{"formula": "C4H8Cl3NO", "sg": "Cc", "xc": "r2SCAN+rVV10", "C–H nearest-neighbor distance [Å]": 1.09, "C–O nearest-neighbor distance [Å]": 1.24, "C–N nearest-neighbor distance [Å]": 1.33, "C–Cl nearest-neighbor distance [Å]": 1.77}
{"formula": "CsPt4O8", "sg": "R-3m", "xc": "r2SCAN", "⟨q_Bader⟩(Cs) [e]": 0.93, "⟨q_Bader⟩(Pt) [e]": 1.49, "⟨q_Bader⟩(O) [e]": -0.86}
{"formula": "C9H10CuN6O", "sg": "P-1", "xc": "r2SCAN+rVV10 shifted to the HSE06 gap", "long-wavelength refractive index": 1.90, "ε_inf": 3.60, "refractive index at 589 nm": 1.99, "long-wavelength Δn": 0.637, "birefringence (λ = 589 nm)": 0.764, "Abbe number": 11}
{"formula": "LiAg2NpCl8", "sg": "P2/m", "xc": "HSE06", "calculated smallest valence-to-conduction band separation at the same k-point [eV]": 0.16}
{"formula": "C17H15CdNO6", "sg": "C2/c", "xc": "r2SCAN+rVV10", "C 2p orbital occupancy per atom": 2.7, "centre of gravity of the occupied C 2p states with respect to the top of the valence band [eV]": -4.80, "O 2p orbital occupancy per atom": 4.7, "centre of gravity of the occupied O 2p states with respect to the top of the valence band [eV]": -2.97}
{"formula": "AgAu2O4", "sg": "I41/a", "xc": "r2SCAN", "K/μ": 2.50, "longitudinal sound velocity v_L [km/s]": 4.02, "transverse sound velocity [km/s]": 2.05, "Debye-averaged speed of sound [km/s]": 2.30, "Debye temperature [K]": 292, "amorphous limit of the lattice thermal conductivity [W m-1 K-1]": 0.82}
{"formula": "Tb(OH)2Cl", "sg": "P2_1/m", "xc": "r2SCAN", "DOS effective mass m*_DOS (holes) [m_e]": 2.2, "effective density of states at the valence band edge at 300 K [cm^-3]": 8.2e+19, "energy separation between the two highest valence bands [eV]": 0.09}
{"formula": "Sr2Hg(BO3)2", "sg": "C2/m", "xc": "HSE06", "calculated smallest valence-to-conduction band separation at the same k-point [eV]": 3.03, "calculated electronic band gap E_g with SOC included [eV]": 2.92, "calculated smallest same-k valence-to-conduction gap with SOC [eV]": 2.99}